At the r2SCAN+rVV10 level, the etch step (*CH2)2(*O)SiF + H2O(g) → (*CH2)2SiF(OH) + *OH (H2O breaking the Si-O back bond; CH2 in place of two of the site's O neighbours) on hydroxylated α-cristobalite SiO2(101) (4.9 OH/nm², single silanols) (1.63 nm² surface cell) shows a Si-O distance at the transition state (a bond that the reaction forms) of 1.83 Å, a O-H distance at the transition state (a bond that the reaction forms) of 1.31 Å, a scissile O–H bond length in the transition structure of 1.13 Å, a scissile Si–O bond length in the transition structure of 2.03 Å and a lower bound on the magnitude of the TS imaginary frequency of 725 cm⁻¹.